Simulation summary

Q: What does PBEsol give for neutral platinum on the germanium site (site 2 of 3) in tetragonal MgY2Pt3Ge4 in P-4m2 (cell size N_atoms = 30)?
A: The density of states within about 0.4 eV of the Fermi energy is 0.437 states/eV per atom.

Q: What does TASK give for arsenic on the aluminum site in B2 cobalt aluminide in Pm-3m (doped with 25% arsenic)?
A: The density of states within about 0.4 eV of the Fermi energy is 0.278 states/eV per atom, the spin polarization near the Fermi level is 40.97 %, the total spin magnetic moment of the cell is 2.543 Bohr magnetons and the largest local spin magnetic moment μ_spin is 0.725 Bohr magnetons.

Q: What does HSE06 give for tetragonal ordered Hf0.2Ti0.8C in I4/mmm?
A: The density of states within about 0.4 eV of the Fermi energy is 0.102 states/eV per atom.

Q: What does HSE06 give for RhPd2In4 in I4/mmm?
A: The density of states within about 0.4 eV of the Fermi energy is 0.380 states/eV per atom.

Task: estimate the r²SCAN+SOC result for gold on the indium site in β-W-type Nb3In (doped with 6.25% gold).
Answer: density of states within about 0.4 eV of the Fermi energy 1.193 states/eV per atom

Task: estimate the vdW-DF-C09 result for yttrium on the palladium site in delta-Pd2Al3 in P-3m1 (1 of 18 replaced).
Answer: density of states within about 0.4 eV of the Fermi energy 0.262 states/eV per atom

Q: What does PBEsol give for Te substituting for S (site 2 of 3) in V5S8 in C2/m (1 in 16) (remark: doubtful: the moment doesn't fit the electron count, so bands are partly filled on this k-mesh)?
A: The density of states within about 0.4 eV of the Fermi energy is 0.617 states/eV per atom, the spin polarization near the Fermi level is 13.83 %, the total spin magnetic moment of the cell is 2.764 Bohr magnetons and the largest local spin magnetic moment μ_spin is 1.284 Bohr magnetons.

Q: What does r2SCAN give for tetragonal Pt6GaGe in I-42m?
A: The density of states within about 0.4 eV of the Fermi energy is 0.464 states/eV per atom.

Task: estimate the MGGAC result for a neutral vacant titanium site in rhombohedral TiTaNb2C3 in R3m (cell size N_atoms = 28).
Answer: density of states within about 0.4 eV of the Fermi energy 0.336 states/eV per atom

Task: estimate the r²SCAN+rVV10+SOC result for gallium on the aluminum site (next to 2 Co and 6 Ru) in orthorhombic Ru2CoAl3 in Fmmm (1 of 12 replaced).
Answer: density of states within about 0.4 eV of the Fermi energy 0.586 states/eV per atom

Q: What does PBEsol give for Ti4In9Hg in Pm (far pair) (remark: doubtful: the average over energy may be far from the value at the Fermi level itself, and can even change the other way)?
A: The density of states within about 0.4 eV of the Fermi energy is 0.716 states/eV per atom.

Q: What does PBEsol give for a neutral Ni vacancy in Ir3NiB3 in R-3 (28-atom cell)?
A: The density of states within about 0.4 eV of the Fermi energy is 0.391 states/eV per atom.

Task: estimate the HSE12s result for a neutral Sr interstitial in SrPt2Zn3 in P6/mmm (36-atom cell).
Answer: density of states within about 0.4 eV of the Fermi energy 0.343 states/eV per atom

Q: What does BEEF-vdW give for monoclinic Zn2Pt19Ag15 in Cm (middle pair)?
A: The density of states within about 0.4 eV of the Fermi energy is 0.702 states/eV per atom.

Task: estimate the r2SCAN result for MnFe5Ni6 in P4/mmm.
Answer: density of states within about 0.4 eV of the Fermi energy 0.578 states/eV per atom, spin polarization near the Fermi level -46.43 % and largest local spin magnetic moment μ_spin 3.428 Bohr magnetons

Task: estimate the HSE12 result for indium on the arsenic site in luzonite Cu3AsS4 (1 of 4 replaced).
Answer: density of states within about 0.4 eV of the Fermi energy 0.287 states/eV per atom

Q: What does r2SCAN give for P substituting for S in Ti3AgS6 in P-31c (1 in 24)?
A: The density of states within about 0.4 eV of the Fermi energy is 0.391 states/eV per atom.

Q: What does HSE03 give for cubic YW4Cu3O12 in Im-3?
A: The density of states within about 0.4 eV of the Fermi energy is 0.357 states/eV per atom.

Task: estimate the PBEsol result for tantalum on the tungsten site in triclinic Sc2W2C3 in P-1 (1 of 10 replaced).
Answer: density of states within about 0.4 eV of the Fermi energy 0.332 states/eV per atom

Q: What does r²SCAN+SOC give for a neutral vacant lanthanum site in tetragonal La2Ag3GaAl4 in P-4m2 (cell size N_atoms = 30)?
A: The density of states within about 0.4 eV of the Fermi energy is 0.456 states/eV per atom.

Q: What does HSE06 give for neutral silver on the gold site (site 4 of 4) in triclinic PdAu7Ag4 in P-1 (cell size N_atoms = 24)?
A: The density of states within about 0.4 eV of the Fermi energy is 0.222 states/eV per atom.

Task: estimate the PBEsol result for Mn substituting for Ru in YRu2Ga2B in P4/mmm (1 in 8).
Answer: density of states within about 0.4 eV of the Fermi energy 0.454 states/eV per atom

Task: estimate the PBEsol result for a neutral Ru interstitial in Y2RuIn3 in P63/mmc (36-atom cell).
Answer: density of states within about 0.4 eV of the Fermi energy 0.593 states/eV per atom

Q: What does MS-B86bl give for niobium on the hafnium site in tetragonal Hf2Ge in I4/mcm (1 of 16 replaced)?
A: The density of states within about 0.4 eV of the Fermi energy is 0.421 states/eV per atom.

Task: estimate the SOGGA result for tantalum on the niobium site (site 3 of 3) in tetragonal Nb7Au in P4/mmm (1 of 28 replaced).
Answer: density of states within about 0.4 eV of the Fermi energy 0.857 states/eV per atom

Task: estimate the HISS result for monoclinic ordered Sn0.4375Ge0.125Si0.4375 in P2.
Answer: density of states within about 0.4 eV of the Fermi energy 0.006 states/eV per atom

Q: What does PBEsol give for monoclinic La4Zn4Si3Ge in C2?
A: The density of states within about 0.4 eV of the Fermi energy is 0.552 states/eV per atom, the Hill shear modulus is 58.20 GPa, the Young's modulus (Voigt–Reuss–Hill average) is 141.1 GPa, the highest Gamma-point phonon wavenumber of the calculated cell is 400.1 cm⁻¹, the ΔE_mix vs. I-4m2 LaZnSi and I-4m2 LaZnGe is 0.508 meV per atom and the Poisson's ratio (Voigt–Reuss–Hill average) is 0.212.

Q: What does HSE06 give for orthorhombic Ir12Cu12Al23Ga in Cmm2?
A: The density of states within about 0.4 eV of the Fermi energy is 0.064 states/eV per atom.

Task: estimate the PBEsol result for tetragonal RbF2 in I4/mmm (remark: doubtful: the average over energy may be far from the value at the Fermi level itself, and can even change the other way).
Answer: density of states within about 0.4 eV of the Fermi energy 0.843 states/eV per atom

Q: What does LDA give for cubic LaCu5 in F-43m?
A: The density of states within about 0.4 eV of the Fermi energy is 0.466 states/eV per atom.

Task: estimate the BEEF-vdW result for tetragonal Ni2AuGa in P4/mmm (remark: doubtful: the average over energy may be far from the value at the Fermi level itself, and can even change the other way).
Answer: density of states within about 0.4 eV of the Fermi energy 0.656 states/eV per atom

Q: What does r²SCAN+D3(BJ) give for a neutral vacant niobium site in monoclinic NbTi3Si3Ge in Pm (cell size N_atoms = 32) (remark: doubtful: the cell, or its vacuum, may be too small for this result)?
A: The density of states within about 0.4 eV of the Fermi energy is 0.479 states/eV per atom.